Simulation summary

| formula | symmetry | method | density of states within about 0.4 eV of the Fermi energy [states/eV per atom] | spin polarisation in the vicinity of the Fermi level [%] | Γ-point frequency of the computational cell's topmost phonon branch [1/cm] | largest local spin magnetic moment μ$_{spin}$ [μB] | mixing enthalpy with respect to Pm-3m Ni$_{3}$Rh and Pm-3m Pt$_{3}$Rh [meV atom⁻¹] |
|---|---|---|---|---|---|---|---|
| NiPt$_{2}$Rh | P4/mmm | r²SCAN | 1.211 | -35.89 | 252.4 | 0.991 | -59.44 |